Simulation summary

compound  system  functional  remark  Dy solution energy with bixbyite Dy2O3 as the Dy source and monoclinic ZrO2 as the sink [eV per Dy]
substrate-free ZrO2 film with a thickness of 6 cation layers, cut parallel to the (001) plane of the polar Pca21 crystal  c as the polar axis, per 1×2 cell of area 53 Å²: 2 Dy replacing Zr in the innermost layers, 1 O missing, negative surface decorated with 2 H⁺ and positive surface with as many OH⁻  r²SCAN on r²SCAN+rVV10 geometries  not checked against measurements; the doped film is only metastable; includes a rearrangement of a face  -0.103